Computed values

1. BaPbCl4 (space group No. 123): r2SCAN energy of formation -2.16 eV/atom
2. Os2AlSi (space group P4/mmm): r2SCAN energy of formation -0.46 eV/atom
3. Ag2BaSiTe4 (space group No. 23): r2SCAN energy of formation -0.63 eV/atom
4. Th3Cd2C (space group No. 65): r2SCAN root-mean-square Fermi velocity 4.62 10⁵ m/s
5. Cs2Ag3Br7 (space group Pm): r2SCAN+rVV10 volume 32.4 Å³/atom
6. Li2TaSbO6 (space group R3): r2SCAN energy of formation -2.39 eV/atom
7. MoTcZn (space group No. 123), spin polarisation off: r2SCAN energy of formation -0.01 eV/atom
8. RbTlCr2O8 (space group C2/m): r2SCAN+rVV10 energy of formation -1.72 eV/atom
9. Pd2Sb (space group No. 225): r2SCAN volume 19.5 Å³/atom
10. Cu2InCrS4 (space group Cm), element: Cr: PBEsol+U+V mean U by linear response 6.86 eV, mean V to the ligands by linear response 0.44 eV, d share of the valence-band top by PBEsol+U+V 40 %
11. Ba2HfS4 (space group I4/mmm), gap: HSE06, wavelength: 589, thickness: 500: r2SCAN with spin-orbit coupling, by independent particles and with the shift to HSE06's gap spread of the onset of absorption between polarisations with spin-orbit coupling 0.87 eV, limiting solar efficiency of a film 500 nm thick with spin-orbit coupling 18.9 %, electronic permittivity by independent particles with spin-orbit coupling 6.07
12. ordered Li2ZnTe1.5Se0.5 (space group No. 42): HSE06 volume 23.7 Å³/atom
13. Li2Ti4N5 (space group No. 164): linear response in r2SCAN electron-phonon coupling λ in r2SCAN 0.99
14. Ni3In2Ga (space group No. 187): PBEsol phonon-limited resistivity at 300 K along the best direction 3.57 μΩ cm, ratio of the highest to the lowest resistivity by direction 7.13, resistivity at 300 K of a square wire 8 nm wide 8.0 μΩ cm
15. CuGaSi2As4 (space group No. 121): r2SCAN electronic permittivity by r2SCAN 14.60
16. BaCa3Pd (space group No. 221): r2SCAN volume 39.1 Å³/atom
17. Sr2(O2)F2 (space group No. 12): r2SCAN density 4.51 g/cm³, energy above competing phases 28 meV/atom, cohesive energy 4.98 eV/atom
18. K2Sn2BiAs (space group No. 29): r2SCAN net moment 0.00 μB/atom
19. K2CdO2 (space group No. 60): r2SCAN change of the mean refractive index with pressure 0.93 10⁻³ per GPa, largest stress-optic coefficient 7.34 per TPa, largest acousto-optic figure of merit for longitudinal sound 2.15 10⁻¹⁵ s³/kg, largest Brillouin figure n⁷p²/ρv 12.8 10⁻⁹ m² s/kg
20. SrSn4 (space group Cmcm): r2SCAN energy of formation -0.29 eV/atom
21. LaYb (space group No. 221): r2SCAN volume 36.5 Å³/atom
22. K3OBr (space group C2/m): HSE06 calculated least direct gap 1.88 eV
23. ScSn3SbTe3 (space group Pm-3m): r2SCAN+rVV10 calculated band gap 0.00 eV
24. ScZr2O5Br (space group No. 11): HSE06+D3, of the electrons alone, at long wavelengths refractive index 2.059, birefringence 0.097
25. HfTiO4 (space group Pnc2): HSE06 calculated least direct gap 4.87 eV
26. BaCuF4 (space group Cmc21): PBEsol+U, of the electrons alone, at long wavelengths birefringence 0.061, refractive index 1.648
27. Cs2Nb3Sn5Br (space group P-3m1): r2SCAN volume 40.4 Å³/atom
28. hexagonal La2O2S (space group P-3m1): r2SCAN density 5.72 g/cm³, energy above competing phases -121 meV/atom, cohesive energy 6.75 eV/atom; vs experiment: density = 5.75 g/cm³ (hexagonal)
29. Zn3In2S6 (space group No. 10): HSE06 calculated band gap 2.80 eV; vs experiment: Zn3In2S6 (phase not stated): band gap = 2.81 eV
30. HgAuPS4 (space group C2): r2SCAN+D4 net moment 0.00 μB/atom
31. Ba2HfSbO6 (space group R3m), gap: G0W0: the Bethe-Salpeter equation (on r2SCAN's bands, from G0W0's gap) calculated photon energy of the first bright exciton (counted from G0W0's gap) 3.41 eV
32. CaSnN2 (space group No. 33): r2SCAN energy of formation -0.58 eV/atom